Simulation summary

According to r2SCAN, an O atom (bonded to 1 In, 1 Ga and 2 Zn at 1.82 to 2.32 Å) in a-InGaZnO4 model prepared by cooling at 3 K/ps (quenched sample no. 5, free of defects) (remark: such values missed their lab check; a learned potential made the glass) has a quadrupole coupling C_Q of ¹⁷O of 4.03 MHz and a field-gradient asymmetry η of 0.55.